Calculated properties

the Zr adatom on Al-terminated D023 Al3Zr(112), ideal cut, lowest-energy termination by PBEsol (remark: not checked against measurements; uses lower magnetic states in which it wasn't relaxed) → effective formation energy (against the bulk, stoichiometric crystal at 300 °C) 1.80 eV
surface reaction Rh(CH2CHCH2)(ads) + H(ads) → Rh(ads) + CH3CHCH2(ads) on Rh(211) by optB88-vdW//rev-vdW-DF2 (remark: the same calculation in rev-vdW-DF2 missed its lab check) → activation barrier from the separately adsorbed reactants 0.64 eV
WOI3 [Pnnm] by optB88-vdW//rev-vdW-DF2 (remark: open d shells are described poorly without a U; only collinear orders in a small cell were searched) → net magnetic moment per formula unit 0.00 μB, largest atomic moment 0.67 μB
TiN [Fm-3m, no. 225], (601)-oriented surface, miscut from (100), without reconstruction by r2SCAN+rVV10 on rescaled PBEsol geometries (remark: not checked against measurements) → surface energy 2.1 J/m2
net deposition reaction IrF6 (g) + 4⁄5 Si2H6 (g) -> IrSi (s) + 3⁄5 SiHF3 (g) + 21⁄5 HF (g) by r2SCAN+rVV10//rev-vdW-DF2 (remark: this method missed its lab check, putting depositions too far uphill) → electronic reaction energy -10.11 eV, reaction free energy with each gas at 1 bar (200 °C) -11.81 eV, reaction free energy with each gas at 1 bar (300 °C) -12.20 eV, reaction free energy with each gas at 1 bar (400 °C) -12.59 eV
bare Ru(0001) surface, C atom (in CH3Al; bonded to 3 H and Al) of reacted AlMe3 (split into CH3Al (on Ru) and 2 × CH3 (on Ru)), 0.99 nm⁻² coverage by PBEsol ΔSCF on r2SCAN+rVV10 geometries (remark: its lab check passed, but had no case like this; other products may be lower) → core-level C 1s binding energy (from the Fermi level, calibrated to one measured line) 283.60 eV
gas-phase addition reaction of WOF4 with HI giving W(OH)F4I by transition-state theory with Eckart tunneling on r2SCAN-D4//ωB97X-D3(BJ) (remark: not checked against measurements; may be far slower at low pressure) → log10 of the rate constant in cm³ molecule⁻¹ s⁻¹ (100 °C, high-pressure limit) -23.8, log10 of the rate constant in cm³ molecule⁻¹ s⁻¹ (200 °C, high-pressure limit) -21.6, log10 of the rate constant in cm³ molecule⁻¹ s⁻¹ (300 °C, high-pressure limit) -20.1, log10 of the rate constant in cm³ molecule⁻¹ s⁻¹ (400 °C, high-pressure limit) -19.0
In2O3 (bulk) [Ia-3], etch reaction 1/2 In2O3(s) + 3 HCl(g) + 2 NMe3(g) → InCl3(NMe3)2(g) + 1.5 H2O(g) by RPBE//r2SCAN+rVV10 (remark: only r2SCAN+rVV10 has a lab check's verdict) → overall reaction energy per atom removed -2.54 eV
gaseous Mo(C6H6)(CO)3, name: (benzene)tricarbonylmolybdenum by ωB97M-V//ωB97X-D3(BJ) (remark: not checked against measurements) → vertical ionization energy 7.35 eV, adiabatic ionization energy 6.96 eV, adiabatic electron affinity 0.23 eV, anion vertical detachment energy 0.94 eV
coherently strained Nb on Ti(0001) by RPBE (remark: the same calculation in r2SCAN+rVV10 missed its lab check on wetting; the slab's magnetism may be an artefact) → energy per atom to add monolayer 1 from the unstrained bulk metal (negative if it wets) 0.24 eV, energy per atom to add monolayer 2 from the unstrained bulk metal 0.09 eV, energy per atom to add monolayer 3 from the unstrained bulk metal 0.11 eV, change in surface energy from the first monolayer, against the bulk metal 0.50 J/m², binding energy per atom of the first monolayer against free atoms (positive if bound) 6.15 eV, energy per atom to bury the first monolayer under the substrate's top layer -0.08 eV
a-InGaZnO4 cooled at a rate of 3 × 10¹² K/s, In atom (bonded to 6 O at 2.09 to 2.63 Å), pristine, quenched model 8 by r²SCAN (remark: such values missed their lab check, which had only other elements; a learned potential made the glass) → quadrupole coupling C_Q of ¹¹⁵In -244 MHz, field-gradient asymmetry η 0.76
NiSi [Pnma], randomly placed C atoms on Si sites, 3.1 per 100 lattice sites, or 6% of the Si sites by r2SCAN on PBEsol geometries → density of states at the Fermi level 0.26 states/(eV atom)
pristine Mo(110), MoO2Cl2 adsorbed on a full inhibitor layer of benzenethiol (bound by PhSH → C6H5* + S* + ½ H2; 2.0 per nm²), 1.54 nm² periodic slab model by r2SCAN+rVV10 (remark: not checked against measurements) → molecular adsorption energy (negative if bound) -2.18 eV
pristine NiAl(110), surface Ni atom (bonded to H, 6 Al and 4 Ni, and to Si of the adsorbate; level with the adsorbate-free surface's top heavy atom; one of 2 alike) beside intact adsorbed SiH3(NEt2), 1.08 nm⁻² coverage by r2SCAN+rVV10 → bond length Ni-H 1.53 Å, shortest bond length Ni-Al 2.50 Å, longest bond length Ni-Al 2.63 Å, shortest bond length Ni-Ni 2.84 Å, longest bond length Ni-Ni 2.92 Å, bond length Ni-Si (to the adsorbate) 2.26 Å
amorphous In-Ga-Zn oxide (In:Ga:Zn = 5:1:3), O atom (bonded to 2 In and 2 Zn; 2.52 Å from the defect) at an O vacancy (charge 0; the missing O was bonded to 2 In and 2 Zn; nearest metals In at 1.4 Å, Zn at 1.8 Å, Zn at 2.6 Å, In at 2.6 Å and Zn at 3.1 Å) by r²SCAN (remark: not checked against measurements; a learned potential made the glass; with the core hole its sign may differ) → initial-state O 1s binding-energy shift (relative to its element's mean in the defect-free film) 0.10 eV, initial-state O 1s binding-energy shift (relative to the same atom without the defect) 0.15 eV
isolated system of one neutral magnesium atom and one neutral bismuth atom, lowest electronic state obtained, classical binary collision, repulsive part of the potential only, energy in the centre-of-mass frame by scalar-relativistic MP2 (remark: not checked against measurements) → momentum-transfer cross section (at 100 eV) 4.16 Å², momentum-transfer cross section (at 300 eV) 2.53 Å², momentum-transfer cross section (at 1000 eV) 1.30 Å², momentum-transfer cross section (at 3000 eV) 0.645 Å²
amorphous HfO2 film on amorphous In3GaZn2O8, Hf atom (bonded to 7 O at 2.05 to 2.37 Å; 5.8 Å into the amorphous HfO2 from the interface) in a stack by HSE06 ΔSCF (remark: atoms' shifts narrowly missed their lab check; one small model of the interface; the frozen core made Hf's shifts 21% too large in test molecules) → core-level Hf 4f binding-energy shift (relative to the mean line inside the amorphous HfO2) 0.18 eV
isolated system of one neutral aluminum atom and one neutral potassium atom, lowest-lying state found, measured from the free-atom dissociation limit by scalar-relativistic ωB97M-V (remark: not checked against measurements) → interaction energy (0.9 Å apart) 113.7 eV, interaction energy (1 Å apart) 79.97 eV, interaction energy (1.1 Å apart) 54.69 eV, interaction energy (1.2 Å apart) 37.21 eV, interaction energy (1.3 Å apart) 25.50 eV, interaction energy (1.4 Å apart) 17.75 eV
isolated system of one neutral helium atom and one neutral germanium atom, lowest-lying state found, measured from the free-atom dissociation limit by scalar-relativistic PBE0 (remark: not checked against measurements) → interaction energy (0.7 Å apart) 54.39 eV, interaction energy (0.8 Å apart) 33.05 eV, interaction energy (0.9 Å apart) 20.30 eV, interaction energy (1 Å apart) 12.64 eV, interaction energy (1.1 Å apart) 8.007 eV, interaction energy (1.2 Å apart) 5.161 eV
gas-phase reaction Ru(EtCp)Me(CO)2 + NH3 → RuMe(NH2)(CO)2 + EtCpH by transition-state theory on ωB97M-V//PBE0-D3(BJ) (remark: not checked against measurements; the saddle lies below the separated products; the barrier from the reactants' complex may be much higher) → log10 of the rate per molecule in s⁻¹ under 100 Pa of the co-reactant (200 °C) -17.2, log10 of the rate per molecule in s⁻¹ under 100 Pa of the co-reactant (300 °C) -13.8, log10 of the rate per molecule in s⁻¹ under 100 Pa of the co-reactant (400 °C) -11.5
S in place of one Si atom 0.6 Å below the Si-terminated C54-TiSi2(111) surface, axes a < b < c by RPBE on rescaled rev-vdW-DF2 geometries (remark: the same calculation in rev-vdW-DF2 missed its lab check on pure metals; the clean surface is partly reconstructed) → substitution energy (S taken from gaseous H2S minus H2, Si returned to solid Si) -0.73 eV, segregation energy (from the like site 4.4 Å deep, negative if this site is favored) -1.32 eV
coherent, periodic multilayer of rock-salt-type MgO and BeO with layers parallel to (110), alternating 2 and 1 cation planes, zero stress by LDA (remark: not checked against measurements) → energy relative to 0.667 rock-salt MgO + 0.333 wurtzite BeO 325.0 meV per formula unit
polar Pca2₁ phase of HfO2 with 12.5 cat.% Ce, (111) film, biaxial strain ε = 0%, one quasi-random cation arrangement in a Hf28Ce4O64 cell by r2SCAN+rVV10 (remark: not checked against measurements) → lattice constant a 5.268 Å, lattice constant b 5.077 Å, lattice constant c 5.110 Å
solid Zn2(C5H11N2)4 (C5H11N2 has SMILES C=C(C)[N-]N(C)C), molecular P21 phase with a 2-formula-unit primitive cell by rev-vdW-DF2 → mean Zn-N bond length 2.175 Å, mean Zn-C bond length 2.063 Å, shortest intermolecular N-H contact 2.49 Å, shortest intermolecular H-H contact 2.16 Å, shortest intermolecular C-H contact 2.85 Å